{"compound": "interstitial O in amorphous Ga-Zn oxide (Ga:Zn = 1:1)", "system": "Fermi level at the conduction band minimum, against ½O2", "method": "DFT-HSE06", "remark": "a learned potential made the glass; not checked against measurements, and a related check on crystals missed", "standard deviation over sites of the formation energy (charge 0) [eV]": 0.18, "standard deviation over sites of the formation energy (charge -2) [eV]": 0.44}
{"compound": "an O vacancy holding one H in amorphous Al-Sn-Zn oxide (Al:Sn:Zn = 1:2:4)", "system": "Fermi level at the conduction band minimum, against ½O2 and ½H2", "method": "DFT-HSE06", "remark": "a learned potential made the glass; not checked against measurements; some of its traps are shallow in r2SCAN, and may ionise in a larger cell; at some sites another trap is over 1 eV lower", "standard deviation over sites of the formation energy (charge -1) [eV]": 0.61}
{"compound": "O-site vacancy in amorphous quaternary In–Hf–Zn–O, In:Hf:Zn = 3:1:2", "system": "E_F at the CBM, referenced to ½O2", "method": "HISS", "remark": "a learned potential made the glass; not checked against measurements", "standard deviation over sites of the formation energy (charge +2) [eV]": 0.69}
{"compound": "a-In-Ge-O (In:Ge = 5:1) containing an H_i defect", "system": "E_F at the CBM, referenced to ½H2", "method": "DFT-r2SCAN", "remark": "a learned potential made the glass; not checked against measurements; some of its traps are shallow in r2SCAN, and may ionise in a larger cell", "standard deviation over sites of the formation energy (charge -1) [eV]": 0.37}